DFT results

[r²SCAN] (001) RbSrCl3 surface (space group Pnma, orthorhombic), 15.2 Å thick film: surface energy = 0.3 J/m2
[vdW-DF2] (010) Sr2Pt2In surface (space group C2/c, monoclinic), 8.9 Å thick film (remark: doubtful: it includes the strain energy of another functional's geometry): surface energy = 1.0 J/m2
[rev-vdW-DF2] (10-10) Ti2Ru3Ga surface (space group P-3m1, trigonal), 7.4 Å thick film (remark: doubtful: it includes the strain energy of another functional's geometry): surface energy = 2.8 J/m2
[HSE06] (001) WAlO4 surface (space group P2_1/c, monoclinic), 10.0 Å thick film (remark: doubtful: it includes the strain energy of another functional's geometry): surface energy = 1.2 J/m2